First-principles data

formula & symmetry & functional & result \\
\hline
Sr$_2$Ag$_2$Zn$_{15}$ & R$\bar{3}$m & r²SCAN & plasma energy ħω_p 4.93 eV; RMS Fermi velocity 6.87 ×10⁵ m/s; ρλ 15.1 ×10⁻¹⁶ Ω m²; minimum plasma frequency 4.35 eV; largest principal value of ω$_p$ 5.92 eV; figure of merit ρλ along the optimal transport axis 11.1 ×10⁻¹⁶ Ω m² \\
LaCoRuGa$_2$ & I$\bar{4}$m2 & r²SCAN & plasma energy ħω_p 2.09 eV; RMS Fermi velocity 3.10 ×10⁵ m/s; ρλ 37.5 ×10⁻¹⁶ Ω m²; minimum plasma frequency 1.85 eV; largest principal value of ω$_p$ 2.20 eV; figure of merit ρλ along the optimal transport axis 34.8 ×10⁻¹⁶ Ω m² \\
Zn$_8$Al & I4/mmm & r²SCAN & plasma energy ħω_p 10.41 eV; RMS Fermi velocity 14.7 ×10⁵ m/s; ρλ 7.03 ×10⁻¹⁶ Ω m²; minimum plasma frequency 10.24 eV; largest principal value of ω$_p$ 10.74 eV; figure of merit ρλ along the optimal transport axis 6.62 ×10⁻¹⁶ Ω m² \\
Ca$_4$N$_4$Se & Pnma & r²SCAN & plasma energy ħω_p 1.52 eV; RMS Fermi velocity 2.08 ×10⁵ m/s; ρλ 46.7 ×10⁻¹⁶ Ω m²; minimum plasma frequency 1.45 eV; largest principal value of ω$_p$ 1.59 eV; figure of merit ρλ along the optimal transport axis 43.7 ×10⁻¹⁶ Ω m² \\
Er$_5$Sb$_3$ & Pnma & r2SCAN+rVV10 & plasma energy ħω_p 1.37 eV; RMS Fermi velocity 1.73 ×10⁵ m/s; ρλ 49.5 ×10⁻¹⁶ Ω m²; minimum plasma frequency 1.28 eV; largest principal value of ω$_p$ 1.41 eV; figure of merit ρλ along the optimal transport axis 44.1 ×10⁻¹⁶ Ω m² \\
HoCd$_2$ & P6/mmm & r²SCAN & plasma energy ħω_p 5.54 eV; RMS Fermi velocity 6.64 ×10⁵ m/s; ρλ 11.4 ×10⁻¹⁶ Ω m²; minimum plasma frequency 4.92 eV; largest principal value of ω$_p$ 6.61 eV; figure of merit ρλ along the optimal transport axis 7.82 ×10⁻¹⁶ Ω m² \\
Hf$_2$Pd & Fd$\bar{3}$m & r²SCAN & plasma energy ħω_p 1.83 eV; RMS Fermi velocity 1.49 ×10⁵ m/s; ρλ 24.3 ×10⁻¹⁶ Ω m² \\
CrSi2-type TaGe$_2$ & - & r²SCAN & plasma energy ħω_p 3.84 eV; RMS Fermi velocity 4.74 ×10⁵ m/s; ρλ 17.4 ×10⁻¹⁶ Ω m²; minimum plasma frequency 3.82 eV; largest principal value of ω$_p$ 3.88 eV; figure of merit ρλ along the optimal transport axis 16.4 ×10⁻¹⁶ Ω m² \\
La$_6$YIn$_2$ & C2/m & r²SCAN & plasma energy ħω_p 2.33 eV; RMS Fermi velocity 2.81 ×10⁵ m/s; ρλ 27.0 ×10⁻¹⁶ Ω m²; minimum plasma frequency 2.17 eV; largest principal value of ω$_p$ 2.57 eV; figure of merit ρλ along the optimal transport axis 22.6 ×10⁻¹⁶ Ω m² \\
Rb2Tl2Cl5 & Ima2 & r2SCAN+rVV10 & plasma energy ħω_p 1.87 eV; RMS Fermi velocity 6.53 ×10⁵ m/s; ρλ 92.9 ×10⁻¹⁶ Ω m²; minimum plasma frequency 0.56 eV; largest principal value of ω$_p$ 2.39 eV; figure of merit ρλ along the optimal transport axis 59.6 ×10⁻¹⁶ Ω m² \\
BaAg$_4$Al$_6$ & P$\bar{6}$m2 & r²SCAN & plasma energy ħω_p 4.38 eV; RMS Fermi velocity 7.62 ×10⁵ m/s; ρλ 21.2 ×10⁻¹⁶ Ω m²; minimum plasma frequency 3.73 eV; largest principal value of ω$_p$ 5.47 eV; figure of merit ρλ along the optimal transport axis 14.3 ×10⁻¹⁶ Ω m² \\
Ni$_5$Pt & P4/mmm & r²SCAN & plasma energy ħω_p 6.80 eV; RMS Fermi velocity 3.97 ×10⁵ m/s; ρλ 5.52 ×10⁻¹⁶ Ω m²; minimum plasma frequency 6.12 eV; largest principal value of ω$_p$ 7.11 eV; figure of merit ρλ along the optimal transport axis 4.92 ×10⁻¹⁶ Ω m² \\
Au$_4$Zn$_2$In & R$\bar{3}$m & r²SCAN & plasma energy ħω_p 7.35 eV; RMS Fermi velocity 12.0 ×10⁵ m/s; ρλ 11.3 ×10⁻¹⁶ Ω m²; minimum plasma frequency 6.54 eV; largest principal value of ω$_p$ 7.73 eV; figure of merit ρλ along the optimal transport axis 10.4 ×10⁻¹⁶ Ω m² \\
Ca$_4$IrAg & C2/c & r²SCAN & plasma energy ħω_p 2.83 eV; RMS Fermi velocity 4.07 ×10⁵ m/s; ρλ 26.5 ×10⁻¹⁶ Ω m²; minimum plasma frequency 2.52 eV; largest principal value of ω$_p$ 3.33 eV; figure of merit ρλ along the optimal transport axis 19.4 ×10⁻¹⁶ Ω m² \\
YCoZn & C2/m & r²SCAN & plasma energy ħω_p 3.31 eV; RMS Fermi velocity 3.63 ×10⁵ m/s; ρλ 18.5 ×10⁻¹⁶ Ω m²; minimum plasma frequency 2.78 eV; largest principal value of ω$_p$ 4.05 eV; figure of merit ρλ along the optimal transport axis 13.3 ×10⁻¹⁶ Ω m² \\
Au$_8$Zn$_3$Ga$_2$ & Cmmm & r²SCAN & plasma energy ħω_p 6.90 eV; RMS Fermi velocity 10.7 ×10⁵ m/s; ρλ 11.7 ×10⁻¹⁶ Ω m²; minimum plasma frequency 6.65 eV; largest principal value of ω$_p$ 7.18 eV; figure of merit ρλ along the optimal transport axis 11.1 ×10⁻¹⁶ Ω m² \\